When neutral antisite Pd on the Mg sublattice in SrMgPdZn (space group R3m) (cell size N_atoms = 32) is calculated with BEEF-vdW, the density of states within about 0.4 eV of the Fermi energy is 0.466 states/eV per atom. We ran r2SCAN meta-GGA on ordered LaPd2In0.5Al0.5 (10-10) (space group P-3m1) (7.8 Å thin film) and found that its computed band-gap energy is 0.0 eV. When Cs2TeI4 (space group I4/mmm) is calculated with HSE06 hybrid DFT, the computed band-gap energy is 2.5 eV. When In-site Ag (site 1 of 2) in ε-InSe (space group P-6m2) (sublattice concentration 1/16) is calculated with rVV10 (remark: doubtful), the energy of substitution is 1.6 eV. When a (110)-oriented film of MoMn2Al (~8 Å thick, outermost Al replaced by Sn) is calculated with DFT-LDA, the electron work function is 4.4 eV. We ran PET-OMAD-S (machine-learned potential) on ordered Zn0.5Hg0.5Se0.25Te0.75 (space group Cm) and found that its volume per atom is 30 Å³/atom. We ran GGA-PBEsol on KNa2Pb2Cl8 (space group P-1) (remark: doubtful: it relaxed to a cell whose proportions differ from the given one's by over 8%) and found that its formation energy is -1.4 eV/atom. We ran GGA-PBEsol on the (110) surface of V2Ru2Ga (space group Cmcm) (8.9 Å film) and found that its electron work function is 3.9 eV. When TlNi3O6 (space group C2/m) is calculated with r2SCAN meta-GGA, the minimum atomic pair distance r_min is 1.879 Å. When neutral antisite Pt on the Hf sublattice in Hf2V3Pt (space group R-3m) (cell size N_atoms = 24) is calculated with r2SCAN+rVV10+SOC, the density of states within about 0.4 eV of the Fermi energy is 0.978 states/eV per atom. We ran GGA-PBEsol on Re-site Bi in a sheet of ZrReSe4 (sublattice concentration 1/6) and found that its energy of substitution is 0.5 eV. When Cu6InSn (space group P-6m2) is calculated with r2SCAN meta-GGA, the density of states within about 0.2 eV of the Fermi energy is 0.297 states/eV per atom. We ran HSE06 hybrid DFT on ScFe4As2 (001) (space group P42/mnm) (9.3 Å thin film) and found that its magnetic moment per atom is 1.6 Bohr magnetons per atom. We ran GGA-PBEsol on Mg3La3PdAu2 (10-10) (space group P-62m) (13.4 Å thin film) and found that its density of states within about 0.2 eV of the Fermi energy is 0.947 states/eV per atom. We ran r2SCAN meta-GGA on Sr3MnN3 (space group Cmcm) and found that its length of lattice vector a is 8.697 Å, its b is 10.67 Å and its cell parameter along the c axis is 5.401 Å. When AgMnSe2 (11-20) (space group P-3m1) (3.8 Å thin film) is calculated with HSE06 hybrid DFT (remark: doubtful: it includes the strain energy of another functional's geometry), the E_surf is 0.2 J/m^2.